| Crystal | Symmetry | System | Theory | Remark | Result |
|---|---|---|---|---|---|
| ZrAu$_2$Ga | I4/mmm, tetragonal | - | DFT (PBEsol) | - | bulk elastic modulus 143 GPa |
| TlCdInBr$_6$ | P312, trigonal | - | DFT (PBEsol) | - | conduction-band effective mass 0.84 m_0 |
| NaBrF$_2$ | P6$_3$/mmc, hexagonal | - | HSE06 hybrid DFT | - | V/N 18.6 Å³ per atom |
| In$_3$Ga$_3$SSe$_5$ | Cm, monoclinic | ε$_{biax}$ = +1% in the (001) plane | r2SCAN+D3(BJ) | without LO-TO splitting | highest phonon wavenumber at q = 0 (without LO–TO splitting) 319 cm⁻¹ |
| CaCu2O4 | I41/a | on the lattice of SrCu2O4 | HSE06 hybrid DFT | - | calculated bandgap energy 2.07 eV |
| Hf$_4$Nb$_4$AlIn | Cmmm, orthorhombic | - | HSE06 hybrid DFT | - | heat of formation -0.16 eV per atom |
| In$_5$NP$_4$ | R3m, rhombohedral | -1.5% uniaxial deformation along [0001] | SevenNet-0 (machine-learned potential) | - | V/N 23.9 Å³ per atom |
| B$_4$PAsSb$_2$ | Pmm2, orthorhombic | under an applied pressure of 12 GPa | r2SCAN meta-GGA | without LO-TO splitting | highest phonon wavenumber at q = 0 (without LO–TO splitting) 768 cm⁻¹ |
| La$_4$SeS$_3$F$_4$ | Fmm2, orthorhombic | - | r2SCAN+D3(BJ) | - | conduction-band effective mass 0.43 m_0 |
| Ga6AlBi7 | R3m | - | PET-MAD-S 1.6 (machine-learned potential) | without LO-TO splitting | highest phonon wavenumber at q = 0 (without LO–TO splitting) 291 cm⁻¹ |
| BaSr$_3$Co$_2$Pd$_2$N$_2$ | Fmmm, orthorhombic | - | DFT (PBEsol) | - | polycrystalline transverse sound velocity 2.405 km s⁻¹; elastic Debye temperature θ$_D$ 293.5 K |
| La$_3$Cu | P4/mmm, tetragonal | - | DFT (PBEsol) | - | bulk elastic modulus 33 GPa |
| Li$_2$GeSe$_2$Te | Imm2, orthorhombic | under biaxial strain of +3% in the (001) plane, other dimensions fixed | SevenNet-0 (machine-learned potential) | - | elastic strain energy 7.407 meV/atom; average of the two in-plane principal stresses (tension taken as positive) 1.422 GPa |
| LuSc2N | R-3m | - | HSE06 hybrid DFT | - | calculated bandgap energy 0.00 eV |
| Mo$_3$TiC$_2$Ge$_2$ | P3m1, trigonal | - | HSE03 | doubtful | D(E) averaged from about 0.2 eV below to about 0.2 eV above E$_F$ 0.372 states/eV per atom |
| ZnAl$_2$SnN$_4$ | I-4, tetragonal | - | MACE-MPA-0+D3(BJ) (machine-learned potential) | without LO-TO splitting | highest phonon wavenumber at q = 0 (without LO–TO splitting) 686 cm⁻¹ |
| InPSSe$_3$ | P1, triclinic | - | DFT-LDA | - | calculated minimum vertical band gap 1.789 eV |
| MgZn$_3$S$_2$Te$_2$ | Amm2, orthorhombic | - | PET-OMAD-S (machine-learned potential) | - | bulk elastic modulus 55 GPa |
| Ag$_2$CdSnSTe$_3$ | Cm, monoclinic | -1% uniaxial deformation along [010] | r2SCAN meta-GGA | without LO-TO splitting | highest phonon wavenumber at q = 0 (without LO–TO splitting) 295 cm⁻¹ |
| MgBeZn$_2$S$_4$ | R3m, rhombohedral | - | PET-OMat-S (machine-learned potential) | - | C44 26.31 GPa; Poisson's ratio ν$_H$ in the Hill approximation 0.300; longitudinal acoustic velocity (polycrystalline average) 5.938 km s⁻¹; polycrystalline transverse sound velocity 3.174 km s⁻¹; elastic Debye temperature θ$_D$ 392.5 K |
| AlNbO4 | F-43m | - | vdW-DF3-opt1 | - | Poisson's ratio ν$_H$ in the Hill approximation 0.402; longitudinal acoustic velocity (polycrystalline average) 7.579 km s⁻¹; polycrystalline transverse sound velocity 3.065 km s⁻¹; elastic Debye temperature θ$_D$ 359.1 K |
| TiAlSb | P4/nmm | on the lattice of TiGaSb | DFT (PBEsol) | - | basal-plane resistivity due to electron-phonon scattering at room temperature 33.21 μΩ cm; phonon-limited resistivity along the c axis at room temperature 63.07 μΩ cm; λ$_{ep}$ 0.687; electron mean free path at room temperature 3.102 nm |
| TiRhAl2 | P4mm | on the lattice of TiAgAl2 | DFT (PBEsol) | - | D(E) averaged from about 0.2 eV below to about 0.2 eV above E$_F$ 0.748 states/eV per atom; average band velocity magnitude at E$_F$ 2.619 10⁵ m/s |
| TiCuAg | P6$_3$/mmc, hexagonal | - | PET-OMAD-S (machine-learned potential) | - | polycrystalline transverse sound velocity 2.324 km s⁻¹; elastic Debye temperature θ$_D$ 318.2 K |